With dielectric-dependent r²SCAN hybrid on r²SCAN geometries, we obtain for Ni substituting for Si at the vacancy-type Frank partial dislocation in silicon (Fd3̄m) (Burgers vector 1/3⟨111⟩, line along ⟨110⟩, fault plane (111), core structure: 5/7 ring, with every atom fourfold, one defect per 15.4 Å of line) (remark: the same calculation in r2SCAN missed its lab check) a defect–dislocation binding energy at midgap E_F, q = 0 at the core and q = -1 in the bulk, positive for attraction of 1.98 eV.
Calculations on Si substituting for C at the 90° C-core basal Shockley partial in silicon carbide (P6₃mc) (4H polytype, Burgers vector 1/3⟨1-100⟩, line along ⟨11-20⟩, glide plane (0001), core structure: glide set, with the single-period reconstruction, one defect per 12.3 Å of line) with HSE06 on r²SCAN geometries (remark: the same calculation in r2SCAN missed its lab check in Si; the clean core has a lower form, which was corrected for) yield a defect–dislocation interaction energy, attraction counted as positive, Fermi energy 0.51 eV above the valence band edge of 2.81 eV and a defect–dislocation interaction energy, attraction counted as positive, Fermi energy 2.61 eV above the valence band edge of 3.00 eV.